{"compound": "CdSnPAs", "space_group": "P1", "system": "neutral missing P atom (v(P)), 32 atoms/cell", "method": "r2SCAN", "remark": "doubtful: the moment doesn't fit the electron count, so bands are partly filled on this k-mesh", "total spin magnetic moment of the cell [μ_B]": 0.833, "largest atomic spin magnetic moment [μ_B]": 0.091}
{"compound": "wurtzite-stannite Cu2ZnGeS4", "space_group": "Pmn21", "system": "Co substituting for Cu, 12.5% Co", "method": "HLE17", "total spin magnetic moment of the cell [μ_B]": 2.002, "largest atomic spin magnetic moment [μ_B]": 1.888}
{"compound": "K2CoV2O7", "space_group": "P-421m", "system": "neutral Cu interstitial, 24-atom cell", "method": "PBEsol", "total spin magnetic moment of the cell [μ_B]": 5, "largest atomic spin magnetic moment [μ_B]": 2.254}
{"compound": "ZnWO4", "space_group": "P2/c", "system": "Sc substituting for Zn, 1 in 4", "method": "optB88-vdW", "total spin magnetic moment of the cell [μ_B]": 0.988, "largest atomic spin magnetic moment [μ_B]": 0.490}
{"compound": "WAlO4", "space_group": "C2/m", "system": "P-on-O substitution (P(O)) (site 1 of 3), 4.17% P-doped", "method": "PBEsol", "total spin magnetic moment of the cell [μ_B]": 1, "largest atomic spin magnetic moment [μ_B]": 0.187}
{"compound": "CsLi2H6N3", "space_group": "Cmcm", "system": "Ge substituting for N (5-fold site), 1 in 12", "method": "vdW-DF", "total spin magnetic moment of the cell [μ_B]": 1, "largest atomic spin magnetic moment [μ_B]": 0.507}
{"compound": "B-type Sc2O3", "space_group": "C2/m", "system": "Cr substituting for Sc (site 3 of 3), 1 in 12", "method": "vdW-DF-cx", "total spin magnetic moment of the cell [μ_B]": 3, "largest atomic spin magnetic moment [μ_B]": 2.675}
{"compound": "Ba3SrNb2O9", "space_group": "P-3m1", "system": "Na-on-Ba substitution (Na(Ba)) (12-fold site), on 1 of 9 sublattice sites", "method": "WC", "total spin magnetic moment of the cell [μ_B]": 1, "largest atomic spin magnetic moment [μ_B]": 0.134}
{"compound": "Mg3Nb6O11", "space_group": "P-3m1", "system": "Mo-on-Nb substitution (Mo(Nb)), on 1 of 12 sublattice sites", "method": "r2SCAN", "total spin magnetic moment of the cell [μ_B]": 1, "largest atomic spin magnetic moment [μ_B]": 0.587}
{"compound": "In2GaSe2S", "space_group": "P3m1", "system": "neutral In vacancy (next to 1 Ga and 3 S), 36-atom cell", "method": "HSE06+D3(BJ)", "remark": "doubtful", "total spin magnetic moment of the cell [μ_B]": 0.500, "largest atomic spin magnetic moment [μ_B]": 0.050}
{"compound": "Ga3P2As", "space_group": "P3m1", "system": "Ge substituting for Ga (site 4 of 6), 1 in 18", "method": "TASK", "remark": "doubtful", "total spin magnetic moment of the cell [μ_B]": 0.253, "largest atomic spin magnetic moment [μ_B]": 0.045}
{"compound": "alpha-AgGaO2", "space_group": "R-3m", "system": "Pd substituting for Ga, 1 in 7", "method": "PBEsol", "total spin magnetic moment of the cell [μ_B]": 0.925, "largest atomic spin magnetic moment [μ_B]": 0.460}
{"compound": "ordered BaW0.5Mo0.5O4", "space_group": "I-4", "system": "Cl-on-O substitution (Cl(O)) (next to 1 W), on 1 of 16 sublattice sites", "method": "rVV10", "total spin magnetic moment of the cell [μ_B]": 1.002, "largest atomic spin magnetic moment [μ_B]": 0.621}
{"compound": "monoclinic fergusonite LuNbO4", "system": "Mn-on-Nb substitution (Mn(Nb)), 12.5% Mn-doped", "method": "r2SCAN", "total spin magnetic moment of the cell [μ_B]": 2, "largest atomic spin magnetic moment [μ_B]": 1.619}
{"compound": "KH3Cu2P2O8F2", "space_group": "C2/m", "system": "neutral missing P atom (v(P)), 36 atoms/cell", "method": "r2SCAN", "total spin magnetic moment of the cell [μ_B]": 7, "largest atomic spin magnetic moment [μ_B]": 0.976}
{"compound": "KNa2YI6", "space_group": "R3", "system": "neutral H interstitial, 30-atom cell", "method": "mBEEF", "total spin magnetic moment of the cell [μ_B]": 1, "largest atomic spin magnetic moment [μ_B]": 0.226}
{"compound": "Li2TlAlSe4", "space_group": "I-4", "system": "neutral Al vacancy, 40-atom cell", "method": "r2SCAN", "total spin magnetic moment of the cell [μ_B]": 1, "largest atomic spin magnetic moment [μ_B]": 0.291}
{"compound": "SiO2", "space_group": "Cc", "system": "Ag-on-Si substitution (Ag(Si)) (site 2 of 2), on 1 of 12 sublattice sites", "method": "PBEsol", "remark": "doubtful: the cell isn't fully relaxed", "total spin magnetic moment of the cell [μ_B]": 3, "largest atomic spin magnetic moment [μ_B]": 0.792}
{"compound": "LiSr4B3N6", "space_group": "Im-3m", "system": "neutral missing B atom (v(B)), 28 atoms/cell", "method": "r²SCAN+D3(BJ)-ATM", "total spin magnetic moment of the cell [μ_B]": 1, "largest atomic spin magnetic moment [μ_B]": 0.237}
{"compound": "wurtzite AlAs", "space_group": "P63mc", "system": "neutral As vacancy, 48-atom cell", "method": "TPSS", "total spin magnetic moment of the cell [μ_B]": 1, "largest atomic spin magnetic moment [μ_B]": 0.133}
{"compound": "ordered PbS0.375Se0.5Te0.125", "space_group": "P4/mmm", "system": "Br-on-Se substitution (Br(Se)) (site 2 of 2), on 1 of 8 sublattice sites", "method": "LAK", "remark": "doubtful", "total spin magnetic moment of the cell [μ_B]": 0.246, "largest atomic spin magnetic moment [μ_B]": 0.055}
{"compound": "HfV2O6", "space_group": "C2/m", "system": "Sb-on-vanadium substitution (Sb(V)), on 1 of 6 sublattice sites", "method": "PBEsol", "total spin magnetic moment of the cell [μ_B]": 4, "largest atomic spin magnetic moment [μ_B]": 0.670}
{"compound": "ordered GaTe0.5Se0.25S0.25", "system": "neutral missing Ga atom (v(Ga)) (site 6 of 8) in a sheet, 32 atoms/cell", "method": "PBEsol", "remark": "doubtful", "total spin magnetic moment of the cell [μ_B]": 0.333, "largest atomic spin magnetic moment [μ_B]": 0.061}
{"compound": "Al7NAs6", "space_group": "R3", "system": "neutral As self-interstitial (As(i)), 42 atoms/cell", "method": "PBEsol", "remark": "doubtful", "total spin magnetic moment of the cell [μ_B]": 0.500, "largest atomic spin magnetic moment [μ_B]": 0.049}
{"compound": "Rb2CdSn", "space_group": "Cmcm", "system": "neutral Rb self-interstitial (Rb(i)), 32 atoms/cell", "method": "HSE12", "remark": "doubtful", "total spin magnetic moment of the cell [μ_B]": 1}
{"compound": "CeFe4As12", "space_group": "Im-3", "system": "neutral Fe vacancy, 34-atom cell", "method": "PBEsol", "remark": "doubtful: the moment doesn't fit the electron count, so bands are partly filled on this k-mesh", "total spin magnetic moment of the cell [μ_B]": 0.973, "largest atomic spin magnetic moment [μ_B]": 0.281}
{"compound": "Cu4NiSi2S7", "space_group": "P1", "system": "Ge substituting for Si, 1 in 4", "method": "HSEsol", "total spin magnetic moment of the cell [μ_B]": 4, "largest atomic spin magnetic moment [μ_B]": 1.420}
{"compound": "TiNbFe4", "space_group": "F-43m", "system": "Os substituting for Fe, 1 in 16", "method": "LDA", "remark": "doubtful: the result may owe much to the strain of another method's geometry", "total spin magnetic moment of the cell [μ_B]": 16.42, "largest atomic spin magnetic moment [μ_B]": 1.361}
{"compound": "ferroelectric LiNbO3", "space_group": "R3c", "system": "Zn substituting for Li, 1 in 8", "method": "PBEsol", "remark": "doubtful", "total spin magnetic moment of the cell [μ_B]": 0.151, "largest atomic spin magnetic moment [μ_B]": 0.020}
{"compound": "Ruddlesden-Popper Ba2ZrO4", "system": "C-on-O substitution (C(O)) (next to 2 Zr), on 1 of 20 sublattice sites", "method": "vdW-DF-cx", "total spin magnetic moment of the cell [μ_B]": 2}
{"compound": "YFBr2", "system": "Te-on-Br substitution (Te(Br)) in a sheet, on 1 of 18 sublattice sites", "method": "r2SCAN", "total spin magnetic moment of the cell [μ_B]": 1, "largest atomic spin magnetic moment [μ_B]": 0.667}
{"compound": "Ba2CuWO6", "space_group": "I4/mmm", "system": "Cl-on-O substitution (Cl(O)) (5-fold site), on 1 of 24 sublattice sites", "method": "r2SCAN", "total spin magnetic moment of the cell [μ_B]": 3, "largest atomic spin magnetic moment [μ_B]": 0.589}